Crystal & Symmetry & Method & Remark & ΔE relative to the WZ phase [meV atom⁻¹] \\
\hline
rock-salt GaN & Fm-3m & DFT-PBEsol & doubtful: it includes the strain energy of another functional's geometry & 429.9 \\
delta-niobium(III) nitride & - & PET-OMAD-S (machine-learned potential) & - & -303.7 \\